Calculated properties

Calculations on the (100) surface of LaNiGe3 (I4mm) (6.6 Å film) with PBEsol+DMFT yield a max. long-lived d moment (PM state) of 0.046 μ_B, a largest instantaneous d-shell moment m<sub>inst</sub> of 1.000 μ_B and a quasiparticle mass enhancement of 1.085.